According to hybrid DFT (HSE06), Rh on Si's site in 4H-SiC (P63mc) (4H polytype, charge 0, spin 1/2, on the hexagonal site of Si, about Cs symmetry, nucleus: Si with 4 C at 1.87 to 1.89 Å, 3.12 Å from the atom with the most spin, mean of 2 alike) has a net spin on the atom (in its Voronoi cell) of 0.022 electrons, a net s spin on the atom (in its PAW sphere) of 0.002 electrons, a net p spin on the atom (in its PAW sphere) of 0.003 electrons and a net d spin on the atom (in its PAW sphere) of 0.005 electrons. According to hybrid DFT (HSE06), In on Hf's site next to S on O's site in monoclinic HfO2 (P21/c) (charge 0, spin 1/2, on the O site with 3 Hf at a mean 2.08 Å, about C1 symmetry, nucleus: Hf with 6 O at 2.04 to 2.22 Å and 1 S at 2.84 Å, 2.84 Å from the atom with the most spin) (remark: this charge is never the stable one) has a net spin on the atom (in its Voronoi cell) of 0.032 electrons, a net p spin on the atom (in its PAW sphere) of 0.002 electrons and a net d spin on the atom (in its PAW sphere) of 0.015 electrons.